First-principles data

Crystal	Case	Theory	Remark	Eb to reach the tetragonal phase [meV per formula unit]
vacancy-compensated Gd-doped Pca2₁ Hf0.5Zr0.5O2, Gd on 12.5% of cation sites and vacancies on 3.12% of O sites	biaxially strained (0%) (111) film, single Hf14Zr14Gd4O62 SQS, coherent polarization reversal through the tetragonal structure	HSE06 on r2SCAN+rVV10 geometries	not checked against measurements; the tetragonal structure is distorted; the reversed state isn't stable	22.2
polar orthorhombic (Pca21) ZrO2 with Ca on 6.25% of the cation sites and compensating vacancies on 3.12% of the O sites	(001) film at 0% biaxial strain, one quasi-random Zr30Ca2O62 cell, uniform polarization reversal through the tetragonal structure	HSE06 on r2SCAN+rVV10 geometries	not checked against measurements; the polar phase is strongly distorted; the reversed state isn't stable	8.8